Calculated properties

Q: What does r2SCAN meta-GGA give for ZrTi4 (I4/m)?
A: The resistivity × MFP, worst axis is 14.8 ×10⁻¹⁶ Ω m².

Task: estimate the r2SCAN meta-GGA result for ZrTaW4 (F-43m).
Answer: electric field gradient Vzz at Zr 0.00 ×10²¹ V/m², electric field gradient Vzz at Ta 0.00 ×10²¹ V/m², electric field gradient Vzz at W -17.3 ×10²¹ V/m² and EFG asymmetry (W) 0.00

Q: What does r2SCAN+rVV10 give for BaLuCuTe2Se (Cmcm)?
A: The centre of gravity of the occupied Se 4p states with respect to the top of the valence band is -3.40 eV.

Q: What does r2SCAN meta-GGA give for NiCu2P (R3m)?
A: The Ni 3d contribution to N(EF) in states per eV per Ni atom is 0.57, the Cu 3d contribution to N(EF) in states per eV per Cu atom is 0.19 and the P 3p contribution to N(EF) in states per eV per P atom is 0.52.

Task: estimate the r2SCAN meta-GGA result for CsPaB2O6 (Pmn21).
Answer: average Bader charge of Cs 0.91 e, average Bader charge of Pa 3.08 e, average Bader charge of B 2.42 e and average Bader charge of O -1.47 e

Task: estimate the r2SCAN meta-GGA result for SrCaAu2As2 (P-3m1).
Answer: calculated energy gap including spin-orbit interaction 0.00 eV

Q: What does r2SCAN+rVV10 give for C4H4Li2O6 (Cc)?
A: The electron effective mass along the b axis is 2.6 m_0, the electron effective mass me* along the c direction is 4.0 m_0 and the effective electron mass along a* is 16 m_0.

Q: What does r2SCAN meta-GGA give for Ca2Pt2P (C2/c)?
A: The n(Pt 5d) per atom summed over filled states is 9.2, the occupied Pt 5d band center relative to the Fermi level is -3.60 eV, the n(P 3p) per atom summed over filled states is 4.1 and the occupied P 3p band center relative to the Fermi level is -4.08 eV.

Task: estimate the r2SCAN meta-GGA result for Sc5CdZn4 (P4/mmm).
Answer: Sc 3d contribution to N(EF) in states per eV per Sc atom 1.23, Cd 4d contribution to N(EF) in states per eV per Cd atom 0.019 and Zn 3d contribution to N(EF) in states per eV per Zn atom 0.021

Q: What does r2SCAN meta-GGA give for SrAuAl4 (Cmcm)?
A: The resistivity × MFP, worst axis is 32.6 ×10⁻¹⁶ Ω m².

Task: estimate the HSE06 hybrid DFT result for InSb.
Answer: calculated smallest direct gap 0.37 eV, calculated energy gap including spin-orbit interaction 0.10 eV and calculated direct band gap with SOC 0.10 eV
Experiment gives it a band gap of 0.17 eV (ZnS type, 298 K) and a band gap of 0.17 eV (zincblende, 300 K).

Task: estimate the r2SCAN meta-GGA result for Li3PaU2Se6 (C2/m).
Answer: n(Pa 6d) per atom summed over filled states 2.5, n(Pa 5f) per atom summed over filled states 1.8, occupied Pa 5f band center relative to the Fermi level -1.21 eV, n(U 6d) per atom summed over filled states 2.3, n(U 5f) per atom summed over filled states 3.0 and occupied U 5f band center relative to the Fermi level -1.01 eV

Q: What does r2SCAN meta-GGA give for Sr2PdO3 (Immm)?
A: The stiffness coefficient c44 is 71.8 GPa, the stiffness coefficient c55 is 43.1 GPa and the stiffness coefficient c66 is 39.9 GPa.

Task: estimate the r2SCAN+rVV10 result for KZnInSe3 (P21/m).
Answer: n(K 3p) per atom summed over filled states 6.0, centre of gravity of the occupied K 3p states with respect to the top of the valence band -13.42 eV, n(Zn 3d) per atom summed over filled states 10, centre of gravity of the occupied Zn 3d states with respect to the top of the valence band -6.32 eV, n(In 5s) per atom summed over filled states 1.0 and centre of gravity of the occupied In 5s states with respect to the top of the valence band -5.42 eV

Task: estimate the r2SCAN meta-GGA result for Ba2Ru2Ge2C (C2/m).
Answer: size of the Ru NMR quadrupolar coupling CQ 43.1 MHz, highest zero-field quadrupole resonance frequency of the Ru nuclei 11.7 MHz, electric field gradient Vzz at Ge 6.99 ×10²¹ V/m², EFG asymmetry (Ge) 0.58, size of the Ge NMR quadrupolar coupling CQ 33.1 MHz and highest zero-field quadrupole resonance frequency of the Ge nuclei 5.37 MHz

Q: What does r2SCAN meta-GGA give for MgHgS2 (Cm)?
A: The stiffness coefficient c11 is 92.8 GPa, the stiffness coefficient c12 is 39.5 GPa, the stiffness coefficient c13 is 43.8 GPa, the stiffness coefficient c22 is 89.3 GPa, the stiffness coefficient c23 is 49.3 GPa and the stiffness coefficient c33 is 79.4 GPa.